Relaxed structures from a DFT study of P substituting for Al at the coincidence interface of Al3Sc(111) with N-terminated wurtzite AlN(000-1)

They can include metastable forms and reference structures, such as a clean host or a free molecule. Learned potentials proposed many of the starting structures, and made any amorphous part.

A periodic cell (Al132N52PSc27), relaxed in r2SCAN with the first 42 atoms held:
212
Lattice="11.5584 0 0 -5.7792 10.0099 0 0.4357 -1.8215 26.6868" pbc="T T T"
Al 9.463 2.091 21.524
N 1.896 -0.734 21.646
N 5.02 0.044 21.645
N 8.093 0.797 21.587
N -0.288 1.554 21.588
N 5.932 3.157 21.632
N -2.54 3.924 21.591
N 0.586 4.606 21.641
N 3.678 5.422 21.628
N -1.651 6.96 21.646
N 4.521 8.515 21.634
N 2.839 2.342 21.706
N 6.767 6.238 21.708
N 1.432 7.695 21.701
Al 0.093 -0.245 22.242
Al 3.24 0.523 22.241
Al 6.345 1.363 22.238
Al 4.173 3.673 22.249
Al -1.172 5.153 22.244
Al 1.919 5.875 22.246
Al 4.947 6.727 22.242
Al -3.413 7.491 22.241
Al -0.34 8.261 22.237
Al 8.54 -0.987 22.253
Al 1.031 2.829 22.266
Al 7.252 4.425 22.26
Al 2.216 -0.417 24.783
Al 5.123 -0.433 24.786
Al 5.075 4.538 24.823
Al 2.209 4.629 24.821
Al -2.12 7.066 24.789
Al 3.72 7.064 24.816
Al 8.05 -0.421 24.884
Al 10.939 -0.405 24.853
Al 6.552 2.018 24.858
Al 0.74 2.106 24.886
Sc 3.612 2.074 24.883
Al 7.989 4.525 24.888
Al -0.712 4.599 24.859
Sc 6.587 7.032 24.88
Sc 0.801 7.121 24.885
Sc 9.444 2.069 24.973
Al 3.21 2.222 0.541
Al 4.649 4.719 0.526
Al 1.749 4.755 0.54
Al 0.302 7.244 0.519
Al 6.079 7.214 0.541
Al -4.014 9.748 0.54
Al -1.141 9.739 0.536
Al 1.786 9.737 0.539
Al 4.666 9.744 0.52
Sc 6.101 2.199 0.58
Al 9.005 2.221 0.575
Sc 0.341 2.256 0.579
Al 7.52 4.717 0.575
Al -1.134 4.755 0.576
Sc -2.609 7.245 0.58
Sc 3.205 7.236 0.583
Al 0.298 0.571 2.924
Sc 3.185 0.568 2.923
Al 6.075 0.57 2.926
Sc 8.967 0.557 2.915
Al -1.152 3.076 2.935
Al 1.743 3.078 2.926
Al 4.627 3.064 2.935
Al 7.513 3.063 2.949
Al -2.606 5.573 2.941
Sc 0.295 5.588 2.909
Al 3.18 5.576 2.938
Sc 6.059 5.567 2.924
Al -4.052 8.074 2.918
Al -1.16 8.08 2.919
Al 1.742 8.077 2.923
Al 4.625 8.067 2.93
Al 1.723 1.41 5.29
Al 4.615 1.411 5.308
Al 7.494 1.399 5.314
Al 10.368 1.396 5.279
Al 0.275 3.924 5.269
Sc 3.164 3.909 5.308
Al 6.043 3.908 5.322
Sc 8.936 3.908 5.329
Al -1.164 6.413 5.288
Al 1.725 6.419 5.301
Al 4.604 6.404 5.323
Al 7.474 6.405 5.299
Al -2.616 8.905 5.28
Sc 0.273 8.918 5.267
Al 3.157 8.9 5.302
Sc 6.049 8.911 5.284
Al 4.538 -0.252 7.644
Al 10.313 -0.242 7.613
Sc 0.205 2.292 7.583
Al 1.695 4.747 7.629
Sc -2.665 7.231 7.633
Al 0.242 7.267 7.639
Al 7.437 -0.271 7.681
Al 1.726 -0.216 7.663
Al 3.154 2.205 7.735
Sc 6.034 2.24 7.722
Al 8.889 2.255 7.719
Al 4.584 4.709 7.741
Al 7.455 4.745 7.702
Al -1.203 4.767 7.675
Al 6.027 7.27 7.685
Sc 3.146 7.22 7.754
Al 0.235 0.615 9.773
Al 1.712 3.034 9.878
Al -1.336 8.141 9.908
Al 5.803 0.449 10.025
Sc 0.291 5.582 10.01
Al 1.626 8.063 10.013
Al -4.124 8.26 9.966
Sc 8.808 0.584 10.109
Al -1.194 3.124 10.118
Al -2.616 5.58 10.068
Sc 6.098 5.652 10.08
Al 4.573 8.147 10.111
Al 7.417 3.081 10.159
Al 3.21 5.433 10.233
Al 4.574 2.951 10.307
P 1.296 1.573 11.711
Sc 3.486 0.387 12.081
Sc 0.166 -0.573 12.291
Al -3.188 7.334 12.303
Sc -0.029 8.393 12.295
Al 6.594 1.324 12.357
Al 9.245 2.295 12.396
Al 7.451 4.534 12.406
Al -1.243 5.028 12.397
Al 1.843 6.362 12.367
Al 4.784 6.548 12.395
Al 2.929 8.903 12.437
Sc 2.526 3.657 12.614
N 3.32 0.504 14.265
N 6.421 1.343 14.292
N 9.523 2.095 14.301
N 4.056 3.599 14.308
N 7.232 4.41 14.318
N -1.16 5.154 14.336
N 1.942 5.885 14.295
N 5.004 6.677 14.313
N -3.403 7.442 14.253
N 8.621 -0.98 14.39
N 0.169 -0.26 14.37
N 1.147 2.894 14.415
N -0.268 8.244 14.368
Al 1.978 -0.753 14.827
Al 5.072 0.037 14.843
Al -0.22 1.601 14.795
Al 5.859 3.138 14.784
Al -2.521 3.885 14.838
Al 6.796 6.198 14.825
Al -1.607 6.958 14.836
Al 8.198 0.82 14.871
Al 2.851 2.254 14.94
Al 0.607 4.629 14.883
Al 3.698 5.376 14.889
Al 1.509 7.714 14.856
Al 4.598 8.485 14.889
N 1.954 -0.753 16.741
N 5.915 3.121 16.718
N 6.806 6.206 16.732
N -1.639 6.963 16.745
N 5.058 0.037 16.752
N 8.163 0.818 16.792
N -0.299 1.577 16.764
N 2.845 2.296 16.815
N -2.523 3.877 16.775
N 0.595 4.665 16.785
N 3.699 5.414 16.785
N 1.489 7.713 16.755
N 4.593 8.484 16.779
Al 8.59 -1.013 17.284
Al 0.162 -0.237 17.253
Al 3.279 0.516 17.321
Al 6.36 1.338 17.275
Al 9.498 2.092 17.321
Al 1.059 2.854 17.263
Al 4.151 3.612 17.302
Al 7.237 4.409 17.261
Al -1.179 5.178 17.283
Al 1.923 5.933 17.32
Al 5.036 6.697 17.311
Al -3.412 7.466 17.295
Al -0.29 8.242 17.274
N 8.559 -1.023 19.187
N 0.15 -0.251 19.167
N 3.252 0.53 19.22
N 6.335 1.333 19.176
N 1.068 2.851 19.182
N 4.148 3.626 19.205
N 7.229 4.434 19.173
N -1.18 5.187 19.183
N 1.914 5.929 19.216
N 5.024 6.708 19.209
N -3.421 7.467 19.203
N -0.303 8.247 19.193
N 9.476 2.091 19.326
Al 1.918 -0.751 19.744
Al 5.024 0.03 19.742
Al 8.06 0.738 19.676
Al -0.202 1.539 19.679
Al 5.92 3.135 19.741
Al -2.557 3.991 19.68
Al 0.593 4.633 19.741
Al 3.692 5.418 19.739
Al -1.637 6.973 19.741
Al 4.566 8.502 19.734
Al 2.837 2.339 19.763
Al 6.786 6.219 19.772
Al 1.453 7.704 19.769

A periodic cell (Al132N52PSc27), relaxed in r2SCAN with the first 42 atoms held:
212
Lattice="11.5584 0 0 -5.7792 10.0099 0 0.4357 -1.8215 26.6868" pbc="T T T"
Al 9.463 2.091 21.524
N 1.896 -0.734 21.646
N 5.02 0.044 21.645
N 8.093 0.797 21.587
N -0.288 1.554 21.588
N 5.932 3.157 21.632
N -2.54 3.924 21.591
N 0.586 4.606 21.641
N 3.678 5.422 21.628
N -1.651 6.96 21.646
N 4.521 8.515 21.634
N 2.839 2.342 21.706
N 6.767 6.238 21.708
N 1.432 7.695 21.701
Al 0.093 -0.245 22.242
Al 3.24 0.523 22.241
Al 6.345 1.363 22.238
Al 4.173 3.673 22.249
Al -1.172 5.153 22.244
Al 1.919 5.875 22.246
Al 4.947 6.727 22.242
Al -3.413 7.491 22.241
Al -0.34 8.261 22.237
Al 8.54 -0.987 22.253
Al 1.031 2.829 22.266
Al 7.252 4.425 22.26
Al 2.216 -0.417 24.783
Al 5.123 -0.433 24.786
Al 5.075 4.538 24.823
Al 2.209 4.629 24.821
Al -2.12 7.066 24.789
Al 3.72 7.064 24.816
Al 8.05 -0.421 24.884
Al 10.939 -0.405 24.853
Al 6.552 2.018 24.858
Al 0.74 2.106 24.886
Sc 3.612 2.074 24.883
Al 7.989 4.525 24.888
Al -0.712 4.599 24.859
Sc 6.587 7.032 24.88
Sc 0.801 7.121 24.885
Sc 9.444 2.069 24.973
Al 3.242 2.189 0.536
Al 1.779 4.723 0.54
Al 4.681 4.686 0.518
Al 0.335 7.213 0.52
Al 6.114 7.185 0.539
Al -3.981 9.715 0.54
Al -1.108 9.705 0.539
Al 1.822 9.703 0.539
Al 4.697 9.712 0.524
Sc 0.373 2.22 0.581
Sc 6.136 2.163 0.576
Al 9.04 2.188 0.574
Al -1.101 4.722 0.576
Al 7.553 4.687 0.574
Sc -2.575 7.213 0.58
Sc 3.239 7.204 0.582
Al 0.359 0.509 2.934
Sc 3.244 0.51 2.922
Al 6.139 0.498 2.917
Sc 9.034 0.499 2.922
Al -1.083 3.01 2.949
Al 1.795 3.011 2.925
Al 4.689 3 2.917
Al 7.581 3.002 2.938
Al -2.541 5.508 2.934
Sc 0.36 5.522 2.914
Al 3.24 5.515 2.923
Sc 6.119 5.506 2.908
Al -3.991 8.015 2.926
Al -1.096 8.018 2.923
Al 1.807 8.017 2.93
Al 4.688 8.011 2.936
Al 1.796 1.323 5.306
Al 4.702 1.326 5.279
Al 7.599 1.304 5.296
Al 10.477 1.312 5.324
Al 0.366 3.825 5.313
Sc 3.243 3.821 5.265
Al 6.133 3.829 5.287
Sc 9.032 3.819 5.328
Al -1.068 6.314 5.276
Al 1.818 6.328 5.303
Al 4.682 6.329 5.298
Al 7.569 6.32 5.268
Al -2.536 8.832 5.289
Sc 0.364 8.826 5.281
Al 3.257 8.829 5.322
Sc 6.137 8.829 5.308
Al 3.273 2.088 7.641
Sc 6.175 2.119 7.631
Al 4.69 4.617 7.639
Sc -2.544 7.072 7.579
Al 0.378 7.084 7.608
Al 6.145 7.135 7.629
Al 4.649 -0.366 7.657
Al 7.572 -0.385 7.683
Al 10.512 -0.352 7.741
Al 1.84 -0.338 7.736
Sc 0.366 2.137 7.722
Al 9.046 2.114 7.699
Al -1.074 4.602 7.717
Al 1.84 4.607 7.679
Al 7.577 4.614 7.674
Sc 3.279 7.155 7.754
Al -1.105 7.938 9.763
Al 4.72 2.813 9.903
Al -3.945 8.002 9.874
Al 6.009 0.343 9.964
Al 2.038 2.834 10.023
Al 3.306 5.416 10.014
Sc 6.124 5.498 10.009
Sc 8.934 0.483 10.08
Al 7.578 2.98 10.065
Al -2.564 5.442 10.117
Sc 0.412 5.364 10.104
Al 1.761 7.926 10.105
Al -1.06 2.91 10.156
Al 4.792 8.105 10.237
Al 0.479 0.518 10.308
P -2.466 8.375 11.698
Sc 3.256 0.852 12.08
Al 6.359 1.597 12.319
Sc 3.854 3.814 12.296
Sc -0.042 8.466 12.279
Al 9.237 2.196 12.413
Al 0.873 3.037 12.352
Al 7.367 4.431 12.397
Al -1.286 4.867 12.391
Al 1.933 6.13 12.423
Al 4.676 6.454 12.367
Al 3.033 8.917 12.403
Sc -4.88 8.4 12.616
N 8.597 -0.975 14.329
N 0.18 -0.259 14.335
N 3.232 0.641 14.264
N 6.37 1.365 14.279
N 9.453 2.075 14.329
N 0.953 2.898 14.286
N 7.223 4.452 14.334
N -1.253 5.216 14.292
N 5.031 6.77 14.296
N -0.313 8.31 14.347
N 4.098 3.682 14.37
N 1.868 5.982 14.368
N -3.542 7.581 14.385
Al 4.992 0.106 14.824
Al -0.322 1.53 14.807
Al 2.76 2.392 14.84
Al 5.884 3.167 14.837
Al -2.559 3.899 14.838
Al 0.526 4.708 14.844
Al -1.735 7.047 14.771
Al 1.952 -0.642 14.945
Al 8.128 0.815 14.854
Al 3.664 5.484 14.862
Al 6.791 6.246 14.876
Al 1.449 7.77 14.881
Al 4.597 8.544 14.89
N 5 0.083 16.739
N 2.771 2.38 16.745
N 5.897 3.143 16.746
N 0.553 4.678 16.746
N -1.672 6.995 16.717
N 1.924 -0.677 16.822
N 8.122 0.825 16.784
N -0.334 1.592 16.763
N -2.551 3.896 16.775
N 3.671 5.468 16.766
N 6.769 6.218 16.776
N 1.446 7.763 16.77
N 4.561 8.522 16.783
Al 8.558 -0.989 17.302
Al 0.126 -0.209 17.287
Al 3.241 0.604 17.321
Al 6.327 1.352 17.28
Al 9.459 2.107 17.312
Al 1.009 2.886 17.28
Al 4.113 3.659 17.272
Al 7.216 4.432 17.285
Al -1.216 5.213 17.266
Al 1.886 5.963 17.293
Al 5.007 6.729 17.32
Al -3.438 7.502 17.277
Al -0.343 8.278 17.264
N 8.541 -1.009 19.198
N 0.125 -0.234 19.187
N 3.237 0.577 19.22
N 6.318 1.344 19.179
N 1.045 2.87 19.184
N 4.126 3.646 19.187
N 7.218 4.446 19.189
N -1.196 5.205 19.173
N 1.89 5.943 19.198
N 5.002 6.726 19.216
N -3.435 7.487 19.199
N -0.33 8.269 19.188
N 9.459 2.101 19.323
Al 1.908 -0.73 19.735
Al 5.004 0.049 19.743
Al 8.043 0.751 19.681
Al -0.221 1.553 19.684
Al 5.902 3.149 19.738
Al -2.567 4.002 19.682
Al 0.573 4.653 19.742
Al 3.672 5.435 19.735
Al -1.657 6.99 19.738
Al 4.547 8.514 19.744
Al 2.821 2.367 19.773
Al 6.774 6.236 19.768
Al 1.429 7.717 19.762

A periodic cell (Al132N52PSc27), relaxed in r2SCAN with the first 42 atoms held:
212
Lattice="11.5584 0 0 -5.7792 10.0099 0 0.4357 -1.8215 26.6868" pbc="T T T"
Al 9.463 2.091 21.524
N 1.896 -0.734 21.646
N 5.02 0.044 21.645
N 8.093 0.797 21.587
N -0.288 1.554 21.588
N 5.932 3.157 21.632
N -2.54 3.924 21.591
N 0.586 4.606 21.641
N 3.678 5.422 21.628
N -1.651 6.96 21.646
N 4.521 8.515 21.634
N 2.839 2.342 21.706
N 6.767 6.238 21.708
N 1.432 7.695 21.701
Al 0.093 -0.245 22.242
Al 3.24 0.523 22.241
Al 6.345 1.363 22.238
Al 4.173 3.673 22.249
Al -1.172 5.153 22.244
Al 1.919 5.875 22.246
Al 4.947 6.727 22.242
Al -3.413 7.491 22.241
Al -0.34 8.261 22.237
Al 8.54 -0.987 22.253
Al 1.031 2.829 22.266
Al 7.252 4.425 22.26
Al 2.216 -0.417 24.783
Al 5.123 -0.433 24.786
Al 5.075 4.538 24.823
Al 2.209 4.629 24.821
Al -2.12 7.066 24.789
Al 3.72 7.064 24.816
Al 8.05 -0.421 24.884
Al 10.939 -0.405 24.853
Al 6.552 2.018 24.858
Al 0.74 2.106 24.886
Sc 3.612 2.074 24.883
Al 7.989 4.525 24.888
Al -0.712 4.599 24.859
Sc 6.587 7.032 24.88
Sc 0.801 7.121 24.885
Sc 9.444 2.069 24.973
Al 3.252 2.224 0.539
Al 4.688 4.719 0.524
Al 1.787 4.759 0.541
Al 0.345 7.244 0.524
Al 6.122 7.215 0.542
Al -3.971 9.748 0.536
Al -1.099 9.739 0.538
Al 1.828 9.736 0.54
Al 4.705 9.745 0.522
Sc 6.145 2.197 0.581
Al 9.047 2.222 0.579
Sc 0.384 2.256 0.58
Al 7.562 4.719 0.579
Al -1.093 4.754 0.578
Sc -2.565 7.246 0.581
Sc 3.248 7.237 0.581
Al 0.376 0.574 2.921
Sc 3.262 0.571 2.917
Al 6.155 0.561 2.922
Sc 9.047 0.558 2.921
Al -1.071 3.075 2.946
Al 1.817 3.08 2.923
Al 4.706 3.064 2.928
Al 7.596 3.063 2.946
Al -2.526 5.569 2.945
Sc 0.372 5.585 2.923
Al 3.256 5.578 2.934
Sc 6.136 5.566 2.923
Al -3.97 8.072 2.919
Al -1.078 8.078 2.924
Al 1.823 8.075 2.932
Al 4.7 8.068 2.93
Al 1.823 1.416 5.284
Al 4.724 1.41 5.295
Al 7.62 1.388 5.308
Al 10.501 1.409 5.292
Al 0.388 3.931 5.303
Sc 3.27 3.917 5.286
Al 6.154 3.921 5.319
Sc 9.048 3.906 5.344
Al -1.056 6.411 5.303
Al 1.839 6.422 5.324
Al 4.705 6.417 5.315
Al 7.596 6.406 5.289
Al -2.506 8.911 5.283
Sc 0.39 8.914 5.276
Al 3.277 8.905 5.319
Sc 6.158 8.911 5.276
Al 1.875 -0.207 7.614
Al 10.583 -0.212 7.648
Al 6.21 7.302 7.639
Al 4.684 -0.271 7.65
Al 7.584 -0.295 7.696
Al 3.312 2.205 7.661
Sc 6.216 2.21 7.662
Al 9.067 2.213 7.726
Sc 0.395 2.313 7.66
Al -1.069 4.744 7.715
Al 1.87 4.747 7.686
Al 4.742 4.742 7.695
Al 7.597 4.74 7.743
Sc -2.548 7.215 7.651
Al 0.371 7.226 7.651
Sc 3.327 7.278 7.786
P 4.952 8.31 9.828
Al 0.699 0.776 9.915
Al 4.779 2.91 9.921
Al -1.178 8.108 9.874
Al 5.998 0.394 10.021
Al 2.122 3.054 10.023
Al 1.676 8 10.049
Al -3.916 8.393 9.974
Sc 9.055 0.44 10.087
Al -1.084 3.036 10.139
Al 7.621 3.043 10.124
Sc 0.412 5.465 10.103
Al 3.312 5.537 10.073
Al -2.528 5.576 10.138
Sc 6.171 5.812 10.126
Sc 3.25 0.589 11.947
Sc 11.539 -0.613 12.169
Al 0.797 2.797 12.316
Sc 3.899 3.884 12.308
Al -3.404 7.262 12.31
Sc -0.008 8.419 12.303
Al 6.291 1.61 12.358
Al 9.294 2.205 12.422
Al 7.407 4.408 12.428
Al -1.287 4.949 12.426
Al 1.912 6.206 12.448
Al 4.753 6.714 12.497
Al 2.953 8.826 12.501
N 3.209 0.54 14.137
N -3.455 7.438 14.25
N 0.102 -0.251 14.301
N 6.341 1.337 14.299
N 9.424 2.063 14.346
N 0.955 2.847 14.263
N -1.221 5.156 14.346
N 8.534 -0.981 14.433
N 4.08 3.634 14.369
N 7.217 4.402 14.354
N 1.876 5.927 14.384
N 4.981 6.669 14.435
N -0.34 8.259 14.354
Al 1.895 -0.747 14.77
Al 4.97 0.057 14.803
Al -0.354 1.532 14.834
Al 2.752 2.312 14.786
Al -1.667 6.964 14.829
Al 8.098 0.802 14.89
Al 5.866 3.133 14.851
Al -2.562 3.869 14.867
Al 0.552 4.644 14.851
Al 3.642 5.42 14.925
Al 6.763 6.189 14.863
Al 1.433 7.729 14.893
Al 4.552 8.488 14.872
N 1.906 -0.747 16.7
N 4.983 0.05 16.721
N 2.764 2.316 16.705
N -1.676 6.962 16.74
N 8.105 0.815 16.812
N -0.344 1.565 16.771
N 5.883 3.12 16.756
N -2.556 3.87 16.796
N 0.556 4.633 16.757
N 3.651 5.414 16.814
N 6.787 6.201 16.762
N 1.428 7.721 16.786
N 4.553 8.497 16.779
Al 8.549 -1.014 17.288
Al 0.125 -0.249 17.262
Al 3.212 0.541 17.282
Al 6.306 1.328 17.285
Al 9.448 2.083 17.334
Al 1.014 2.846 17.278
Al 4.095 3.607 17.282
Al 7.21 4.41 17.289
Al -1.212 5.174 17.278
Al 1.874 5.929 17.314
Al 5.002 6.701 17.3
Al -3.443 7.475 17.292
Al -0.347 8.255 17.276
N 8.538 -1.025 19.193
N 0.132 -0.254 19.169
N 3.22 0.545 19.192
N 6.305 1.325 19.182
N 1.047 2.848 19.182
N 4.116 3.615 19.192
N 7.21 4.433 19.191
N -1.196 5.189 19.179
N 1.882 5.926 19.213
N 5.002 6.708 19.206
N -3.439 7.477 19.201
N -0.336 8.257 19.193
N 9.457 2.087 19.331
Al 1.901 -0.746 19.745
Al 4.992 0.034 19.742
Al 8.037 0.735 19.68
Al -0.221 1.534 19.682
Al 5.895 3.133 19.739
Al -2.572 3.991 19.683
Al 0.572 4.635 19.746
Al 3.669 5.417 19.73
Al -1.657 6.976 19.741
Al 4.545 8.498 19.735
Al 2.816 2.34 19.773
Al 6.766 6.223 19.771
Al 1.428 7.705 19.764

A periodic cell (Al132N52PSc27), relaxed in r2SCAN with the first 42 atoms held:
212
Lattice="11.5584 0 0 -5.7792 10.0099 0 0.4357 -1.8215 26.6868" pbc="T T T"
Al 9.463 2.091 21.524
N 1.896 -0.734 21.646
N 5.02 0.044 21.645
N 8.093 0.797 21.587
N -0.288 1.554 21.588
N 5.932 3.157 21.632
N -2.54 3.924 21.591
N 0.586 4.606 21.641
N 3.678 5.422 21.628
N -1.651 6.96 21.646
N 4.521 8.515 21.634
N 2.839 2.342 21.706
N 6.767 6.238 21.708
N 1.432 7.695 21.701
Al 0.093 -0.245 22.242
Al 3.24 0.523 22.241
Al 6.345 1.363 22.238
Al 4.173 3.673 22.249
Al -1.172 5.153 22.244
Al 1.919 5.875 22.246
Al 4.947 6.727 22.242
Al -3.413 7.491 22.241
Al -0.34 8.261 22.237
Al 8.54 -0.987 22.253
Al 1.031 2.829 22.266
Al 7.252 4.425 22.26
Al 2.216 -0.417 24.783
Al 5.123 -0.433 24.786
Al 5.075 4.538 24.823
Al 2.209 4.629 24.821
Al -2.12 7.066 24.789
Al 3.72 7.064 24.816
Al 8.05 -0.421 24.884
Al 10.939 -0.405 24.853
Al 6.552 2.018 24.858
Al 0.74 2.106 24.886
Sc 3.612 2.074 24.883
Al 7.989 4.525 24.888
Al -0.712 4.599 24.859
Sc 6.587 7.032 24.88
Sc 0.801 7.121 24.885
Sc 9.444 2.069 24.973
Al 3.224 2.222 0.547
Al 4.661 4.716 0.531
Al 1.761 4.752 0.548
Al 0.315 7.241 0.529
Al 6.094 7.214 0.546
Al -4.003 9.746 0.543
Al -1.129 9.738 0.542
Al 1.798 9.736 0.546
Al 4.677 9.743 0.525
Sc 6.113 2.197 0.591
Al 9.015 2.22 0.584
Sc 0.353 2.255 0.587
Al 7.533 4.715 0.583
Al -1.122 4.752 0.585
Sc -2.595 7.243 0.586
Sc 3.218 7.233 0.584
Al 0.32 0.571 2.928
Sc 3.208 0.567 2.934
Al 6.098 0.563 2.94
Sc 8.989 0.556 2.93
Al 1.768 3.076 2.938
Sc 0.319 5.578 2.929
Al 3.207 5.569 2.947
Sc 6.085 5.564 2.931
Al -4.026 8.069 2.925
Al -1.136 8.072 2.933
Al 1.765 8.071 2.933
Al 4.651 8.068 2.928
Al -1.13 3.07 2.957
Al 4.654 3.06 2.957
Al 7.535 3.059 2.97
Al -2.582 5.565 2.956
Al 1.733 1.403 5.291
Al 4.654 1.395 5.343
Al 7.508 1.399 5.344
Al 10.399 1.398 5.312
Al 0.314 3.922 5.31
Sc 3.206 3.897 5.34
Al 6.078 3.901 5.349
Al -1.139 6.4 5.311
Al 1.756 6.404 5.311
Al 4.64 6.407 5.322
Al 7.506 6.399 5.315
Al -2.584 8.895 5.299
Sc 0.315 8.895 5.279
Al 3.191 8.918 5.309
Sc 6.078 8.909 5.277
Sc 8.966 3.907 5.364
Al 4.585 -0.325 7.643
Al 1.749 -0.215 7.641
Al 7.448 -0.265 7.707
Al 10.396 -0.22 7.666
Al 3.159 2.145 7.69
Al 8.93 2.231 7.723
Sc 0.278 2.303 7.651
Al -1.143 4.747 7.719
Al 1.791 4.74 7.701
Al 4.67 4.809 7.713
Sc -2.65 7.198 7.679
Al 0.27 7.229 7.665
Sc 3.176 7.287 7.691
Al 6.066 7.316 7.693
Sc 6.023 2.231 7.828
Al 7.487 4.724 7.764
Al 0.395 0.704 9.89
Al -1.303 8.075 9.929
P 4.214 2.109 9.99
Al 1.958 3.023 10.02
Al 4.636 8.222 10.041
Al -4.074 8.389 10.02
Al 5.848 0.313 10.115
Sc 8.821 0.58 10.121
Al -1.174 3.088 10.091
Sc 0.368 5.487 10.091
Al 3.303 5.617 10.071
Sc 6.201 5.778 10.124
Al 1.695 8 10.054
Al 7.535 3.096 10.19
Al -2.54 5.561 10.159
Sc 3.246 0.449 11.907
Sc 4.263 3.772 12.043
Sc 0.074 -0.536 12.301
Al 0.745 2.743 12.338
Al -3.256 7.34 12.309
Sc -0.009 8.337 12.304
Al 6.54 1.486 12.384
Al 7.432 4.458 12.441
Al -1.236 4.963 12.436
Al 1.954 6.168 12.429
Al 4.779 6.667 12.416
Al 9.397 2.211 12.462
Al 2.96 8.86 12.451
N 3.261 0.539 14.142
N 4.141 3.626 14.226
N 6.416 1.318 14.319
N 1.001 2.85 14.265
N -3.411 7.452 14.256
N 0.144 -0.246 14.377
N 9.474 2.072 14.389
N 7.259 4.415 14.356
N -1.183 5.161 14.356
N 1.916 5.922 14.36
N 5.02 6.693 14.354
N -0.293 8.253 14.363
N 2.812 9.021 14.403
Al 2.818 2.33 14.737
Al 1.958 -0.736 14.796
Al 5.019 0.057 14.798
Al 5.904 3.124 14.808
Al 0.595 4.644 14.847
Al 3.691 5.39 14.842
Al 6.798 6.205 14.843
Al -1.626 6.966 14.84
Al 8.159 0.793 14.904
Al -0.306 1.551 14.867
Al -2.525 3.878 14.878
Al 1.483 7.722 14.882
Al 4.58 8.481 14.892
N 1.944 -0.743 16.717
N 5.018 0.05 16.718
N 2.808 2.33 16.677
N 5.908 3.122 16.727
N 6.807 6.21 16.747
N -1.647 6.964 16.747
N 8.144 0.807 16.823
N -0.307 1.573 16.794
N -2.53 3.876 16.805
N 0.589 4.637 16.752
N 3.693 5.407 16.756
N 1.465 7.721 16.776
N 4.579 8.488 16.786
Al 8.576 -1.018 17.3
Al 0.156 -0.249 17.261
Al 3.249 0.553 17.274
Al 6.337 1.331 17.272
Al 9.478 2.088 17.339
Al 1.057 2.852 17.274
Al 4.129 3.612 17.27
Al 7.23 4.414 17.274
Al -1.18 5.176 17.279
Al 1.916 5.925 17.294
Al 5.025 6.692 17.297
Al -3.416 7.476 17.293
Al -0.314 8.257 17.271
N 8.553 -1.027 19.199
N 0.146 -0.255 19.17
N 3.238 0.551 19.188
N 6.321 1.33 19.175
N 1.07 2.849 19.18
N 4.134 3.619 19.183
N 7.223 4.435 19.182
N -1.177 5.189 19.181
N 1.906 5.925 19.2
N 5.015 6.704 19.202
N -3.425 7.475 19.202
N -0.316 8.257 19.191
N 9.471 2.089 19.335
Al 1.917 -0.744 19.741
Al 5.008 0.037 19.738
Al 8.05 0.736 19.677
Al -0.206 1.536 19.679
Al 5.91 3.135 19.737
Al -2.559 3.993 19.68
Al 0.591 4.635 19.743
Al 3.684 5.416 19.732
Al -1.641 6.976 19.739
Al 4.56 8.496 19.735
Al 2.833 2.342 19.772
Al 6.779 6.222 19.77
Al 1.444 7.702 19.762
